DFT results

InSb in P4/mmm was studied in PW91+SOC (remark: doubtful: it includes the strain energy of another functional's geometry), where its mixing energy relative to In and Sb in the I4/mmm structure equals -31.01 meV per atom.